{"formula": "α-MnTe", "sg": "P63/mmc", "case": "(10-10) face, 7.3-Å-thick slab", "xc": "DFT-LDA", "remark": "not the ground state", "work function [eV]": 4.8, "expt.": "MnTe (P63/mmc): work function 5.14 eV (film, UPS)"}
{"formula": "I-Cu2WS4", "case": "sheet, layer number N = 1", "xc": "PBE+D3(BJ)", "electron affinity [eV]": 4.0}
{"formula": "WReO6", "sg": "P4/mmm", "case": "neutral point defect V_{O} (next to 1 Re and 1 W), 32-atom supercell", "xc": "DFT (PBE)", "density of states within about 0.4 eV of the Fermi level [states/eV per atom]": 0.255}
{"formula": "Cd2PCl", "sg": "R3m", "case": "point defect Se_{Cl}, ε_biaxial = +2.4%, strain plane (0001) in the ordered-cell basis, doping level 1/7", "xc": "DFT (r2SCAN)", "remark": "doubtful: it includes the strain energy of another functional's geometry", "substitution energy [eV]": 0.2}